Simulation summary

Mo(110) slab with a p(2×1) array of O adatoms in threefold-coordinated hollows (½ monolayer), intact adsorbed HCOOH, coverage 0.89 × 10¹⁴ cm⁻² / r2SCAN on r2SCAN+rVV10 geometries (remark: at best metastable, as a reacted form is lower) / Φ (with adsorbate): 4.45 eV